[rVV10] NbW5 (No. 65): density of electronic states g(E) within roughly 0.2 eV on either side of the Fermi level = 0.411 states/eV per atom
[SevenNet-l3i5 (machine-learned potential)] KBiF4 (R-3m): formation energy from the elements = -2.65 eV/atom
[DFT (PBE)] CoPdSi2 (P21), +1.6% biaxial strain in the (001) plane: a-axis lattice constant = 4.714 angstrom, cell length b = 4.738 angstrom, lattice parameter c = 4.566 angstrom, mass density = 7.218 g/cm³, average nearest-neighbor distance ⟨d_NN⟩ = 2.399 angstrom, minimum first-shell coordination distance d_min of Co = 2.371 angstrom
[MACE-MPA-0 (machine-learned potential)] B3Al3P5As (Pmm2): bulk modulus B_0 = 79 GPa
[HSE06 hybrid DFT] Ba2ZnTeO6 (No. 225): computed smallest direct gap = 1.996 eV
[DFT-LDA] Ni: bulk modulus B_0 = 258 GPa; vs expt.: bulk modulus = 183 GPa (polycrystal, 293 K)
[DFT-LDA] LuNi2Si2 (No. 139), -3% (001) biaxial strain, out-of-plane dimension fixed: density of electronic states g(E) within roughly 0.2 eV on either side of the Fermi level = 0.635 states/eV per atom
[r2SCAN meta-GGA] LiPd (No. 166): density of electronic states g(E) within roughly 0.2 eV on either side of the Fermi level = 0.301 states/eV per atom, ⟨v_F⟩ = 7.853 10⁵ m/s
[PET-OMat-S (machine-learned potential)] CdZnS2 (P3m1), +2% biaxial strain in the (0001) plane: E_strained − E_unstrained = 5.950 meV per atom, avg. in-plane stress (+ = tension) = 1.998 GPa
[DFT (PBEsol)] Mg2HgS2Se (No. 156): frequency of the lowest Γ-point optical mode (negative values denote imaginary frequencies) = 31.47 cm-1
[DFT (PBE)] elpasolite (K2NaAlF6), under biaxial strain of +1% in the (111) plane: E_strained − E_unstrained = 0.822 meV per atom, avg. in-plane stress (+ = tension) = 0.850 GPa
[PET-OMat-S (machine-learned potential)] Pb3S2Te (No. 139): V/N = 30.1 Å³/atom
[DFT (PBE)] ordered In1.5Al0.5O3 (No. 8), external pressure of 4 GPa: computed electronic band gap = 1.60 eV
[GW (G0W0 from PBE)] InGaAl2O6 (No. 146), external pressure of 2.5 GPa: computed smallest direct gap = 5.502 eV
[DFT-LDA] WMoS3Se (Cm), -1.5% biaxial strain in the (100) plane: computed smallest direct gap = 1.311 eV
[DFT (PBEsol)] Cu2AuCl3 (No. 164): mass density = 7.013 g/cm³, average nearest-neighbor distance ⟨d_NN⟩ = 2.497 angstrom, a-axis lattice constant = 3.387 angstrom, lattice parameter c = 10.26 angstrom, average distance from the Cu site to its 6 nearest neighbors = 2.461 angstrom